Computed values

We ran r²SCAN on the Mo-Co-Ni compound Mo₃Co₃Ni₂ [Pmm2, orthorhombic] (on the lattice of Mo3Co3Pt2) and found that its net magnetization is 0.7 μ_B/atom.
We ran r²SCAN on magnesium ruthenium oxide (MgRuO₄) [I4₁/amd, tetragonal] and found that its net magnetization is 0.0 μ_B/atom.